Simulation summary

At the optB88-vdW level, the (110) surface plane of WRu2Zn (space group P4/mmm) (8.6 Å thin film) shows a density of states within about 0.2 eV of the Fermi level of 0.660 states/eV per atom. At the HSE level, the (001) surface of TiGaAl (space group I41/amd) (6.0 Å film) shows a computed band gap of 0.0 eV. At the TM level, a Li-for-Co substitution in L21 Co2FeAl (dopant: Li, 6.25%) shows a density of states within about 0.4 eV of the Fermi level of 0.343 states/eV per atom, a spin polarisation near the Fermi level of 23.75 %, a net spin moment of the cell of 38.01 μB and a largest spin moment on one atom of 2.737 μB. At the r²SCAN level, YPd8Ga4 (space group C2/m) shows a density of states within about 0.4 eV of the Fermi level of 0.388 states/eV per atom. At the r²SCAN level, Fe7Ir (space group P4/mmm) shows a density of states within about 0.4 eV of the Fermi level of 0.659 states/eV per atom, a spin polarisation near the Fermi level of -43.66 % and a largest spin moment on one atom of 2.911 μB. At the r2SCAN+SOC level, a neutral Al monovacancy (site 1 of 3) in Ba2Ag3Al4Sn (space group P-4m2) (30 atoms per supercell) shows a density of states within about 0.4 eV of the Fermi level of 0.509 states/eV per atom. At the PET-MAD-S 1.6 (machine-learned potential) level, a neutral Rb vacancy in FrRb2Ag3As2 (space group R-3m) (32-atom cell, from the pure elements) shows a formation energy of 1.4 eV. According to N12-SX, the (11-20) surface plane of CdAl4As4Se (space group R3m) (6.1 Å thin film) (remark: doubtful: it includes the strain energy of another functional's geometry) has a surface energy of 0.7 J/m2. At the vdW-DF-cx level, Rb4Al2InGa3 (space group Cm) (remark: doubtful: it includes the strain energy of another functional's geometry) shows an energy of mixing from Rb4Al5In and Rb4InGa5 in the Imm2 structure of -17.32 meV/atom. At the r²SCAN level, Cs2CdGeS3O (space group P1) shows a volume of 28 Å³/atom. At the B3LYP level, a neutral Pt-on-S antisite defect (site 5 of 5) in Sn2Pt2S7Te (space group Cm) (24 atoms per supercell) shows a computed widest gap near the Fermi level of 1.808 eV and a computed gap between filled and empty levels of 1.808 eV. At the AM05+U level, a neutral Sr vacancy (site 1 of 2) in Sr3TiAl2O9 (space group P-3m1) (45-atom cell) shows a density of states within about 0.4 eV of the Fermi level of 0.684 states/eV per atom. According to SevenNet-0 (machine-learned potential), TiAg2Al (space group Fm-3m) has a volume of 17 Å³/atom. At the MS1 level, the (100) surface plane of Cu2AlBS4 (space group I-4) (7.6 Å thin film) shows an ionization potential of 5.6 eV. At the GGA-PBEsol level, K2AgCuF6 (space group I4/mmm) shows a density of states within about 0.4 eV of the Fermi level of 0.314 states/eV per atom. At the DFT-LDA level, a Fe-for-Cd substitution in cadmium cyanamide (space group R-3m) (on 1 of 13 sublattice sites) (remark: doubtful: it includes the strain energy of another functional's geometry) shows a substitution energy of 1.3 eV.